| Formula | Symmetry | Case | Theory | Remark | Result |
|---|---|---|---|---|---|
| ordered W0.75Mo0.25O3 | No. 25 | - | DFT-PBEsol | doubtful | orientationally averaged effective hole mass (harmonic average) 1.634 m₀ |
| thortveitite-type zinc pyrovanadate | - | -1.5% (001) biaxial strain | PBEsol+DMFT | - | calculated Eg 2.66 eV |